monoclinic HfO2(010) slab contacted on both sides by TiN(001), with a surplus of 7.5 O atoms nm⁻², added O atom (bonded to 6 Ti at 2.15 to 2.48 Å; 4.4 Å into the electrode from the electrode's outer plane) at O on N's site (4.4 Å into the electrode from the electrode's outer plane) in a stack / PBEsol ΔSCF on r2SCAN geometries (remark: atoms' shifts narrowly missed their lab check; one small model of the interface; the shift's zero is unsure by a few tenths of an eV; includes this model's interface dipole) / oxygen 1s core-electron binding energy relative to its average between 3 and 5.5 Å from the metal in defect-free monoclinic HfO2(010): 0.21 eV / O 1s initial-state BE shift relative to the average for atoms between 3 and 5.5 Å from the metal in pristine monoclinic HfO2(010): 1.19 eV / final-state (screening) component of the O 1s binding-energy shift with respect to the mean peak position 3–5.5 Å from the metal in monoclinic HfO2(010) without the defect: -0.98 eV
m-HfO2, Sn–Zr complex (SnHf–ZrHf), charge -2, atom: O with 1 Zr at 1.98 Å, 1 Hf at 2.08 Å and 1 Sn at 2.17 Å, 2.0 Å from the defect / r2SCAN ΔSCF (remark: such values missed their lab check) / O 1s BE shift referenced to the same crystallographic site in the pristine host: -0.84 eV / O 1s binding energy minus its site-averaged value in the defect-free lattice: -1.08 eV / initial-state contribution to the O 1s core-level shift relative to the same site in the perfect crystal: -0.60 eV / ΔEB(O 1s) due to final-state effects (vs. the same site in the pristine host): -0.24 eV
GeO2 on (001) germanium (model 2), O atom (bonded to 2 Ge at 1.75 Å with an angle of 123°; 3.7 Å from the defect's centre; 1.8 Å into the amorphous GeO2 from the interface) at a Ge dangling bond (backed by three Ge) (charge 0; spin moment 1 μB; at the interface) in a stack / HSE06 ΔSCF (remark: atoms' shifts narrowly missed their lab check; one small model of the interface; the mean of any spin-split line) / O 1s binding energy shift with respect to the same atom without the defect: -0.12 eV
m-HfO2(001)/a-SiO2 heterostructure, O atom (bonded to 1 Al at 1.90 Å and 2 Hf at 2.15 to 2.19 Å; bonded to the added Al; 1.8 Å into the monoclinic HfO2 from the interface) at an O vacancy with 2 Al in place of 2 Hf beside it (charge -2; 1.3 Å into the monoclinic HfO2 from the interface) in a stack / HSE06 ΔSCF (remark: atoms' shifts narrowly missed their lab check; one small model of the interface; includes a wider rearrangement of the stack) / O 1s core-level shift relative to the mean binding energy inside the defect-free monoclinic HfO2: -0.94 eV
bare monoclinic ZrO2(-111), O atom (in C3H7O; bonded to C, and to Zr of the surface) of reacted Ti(OiPr)4 (split into C9H21O3Ti (on O and Zr) and C3H7O (on Zr)), coverage 0.56 per nm² / r2SCAN ΔSCF on r2SCAN+rVV10 geometries (remark: not checked against measurements; other products may be lower) / ΔBE of O 1s with respect to O bonded to C and Ti in isolated gas-phase titanium tetraisopropoxide: -1.09 eV / initial-state part of the O 1s shift (relative to O bonded to C and Ti in gaseous Ti(OiPr)4): -0.08 eV / final-state (screening) part of the O 1s shift (relative to O bonded to C and Ti in gaseous Ti(OiPr)4): -1.01 eV
InGaZnO4 with an amorphous structure, hydroxyl's O at interstitial H (charge -1; with two electrons trapped on metals) / r2SCAN ΔSCF (remark: a learned potential made the glass; without the cell's charged background, about 0.2 eV higher per unit of positive charge; some sites may ionize in a larger cell; some sites aren't minima in HSE06; most sites include a lasting rearrangement of the glass; most sites are probably less stable than at charge +1) / ΔEB(O 1s) relative to the O average in the defect-free film (mean of 64 sites): 1.10 eV / ΔBE(O 1s) relative to the O mean in the defect-free film (min of 64 sites): 0.00 eV / XPS binding-energy shift of O 1s from the oxygen average in the defect-free film (highest value among 64 sites): 2.18 eV / mean O 1s core-level binding-energy shift over the 5 sites bonded to 2 Ga (relative to the O mean in the defect-free film): 1.43 eV
amorphous InGaZnO4 capped with amorphous SiO2 (model no. 2), O atom (bonded to 1 Al at 1.76 Å and 2 Zn at 1.91 to 1.95 Å; bonded to the added Al; 5.5 Å into the amorphous InGaZnO4 from the other interface) at Al on Ga's site with added H (charge +1; 6.3 Å into the amorphous InGaZnO4 from the interface) in a stack / PBEsol ΔSCF on HSE06 geometries (remark: atoms' shifts narrowly missed their lab check; one small model of the interface; includes a wider rearrangement of the stack) / O 1s binding energy shift with respect to the same atom without the defect: 0.03 eV / initial-state contribution to the O 1s core-level shift relative to the same atom without the defect: -0.30 eV / final-state (screening) contribution to the O 1s binding energy shift relative to the same atom in the defect-free structure: 0.33 eV
amorphous SiO2 with 4.1 Si-CH3 per nm², O atom (in a molecule with no bond to the surface; bonded to C and Si; one of 3 alike) of intact adsorbed (3-aminopropyl)triethoxysilane, coverage 0.69 per nm² / PBEsol ΔSCF on r2SCAN+rVV10 geometries (remark: not checked against measurements; one small patch, and a learned potential made the glass) / core-level O 1s binding-energy shift (relative to O bonded to C and Si in gaseous APTES): -0.40 eV